Computed values

When interstitial Kr in Co9Si4B2 in I-42m is calculated with r2SCAN meta-GGA, the volume that one added Kr atom takes up is 27.3 Å³ and the change of the cell's net moment with one Kr atom added is 3.36 μB.